- vacuum-separated Hf0.5Zr0.5O2 (-101) slab containing 8 cation layers and constructed from the monoclinic structure (space group P21/c), Hf and Zr in alternate planes, with 3 × (O replaced by 2 F) on each face per 35 Å² cell: r2SCAN+rVV10 (remark: not checked against measurements) surface stress component parallel to the 5.21 Å lattice vector (positive = tensile) -1.45 N/m, surface stress in the in-plane direction orthogonal to the 5.21 Å edge of the surface cell (positive values tensile) -1.32 N/m, magnitude of the shear component of the surface stress along the 5.21 Å axis 0.01 N/m